DFT-PBEsol predicts that tetragonal ZnPdSrGe2 in I-4m2 has an average volume per atom of 19.4 A^3/atom.

DFT-PBE gives rhombohedral Al5In2As5Sb2 in R3m (-1% biaxial strain in the (0001) plane) an average volume per atom of 26.6 A^3/atom.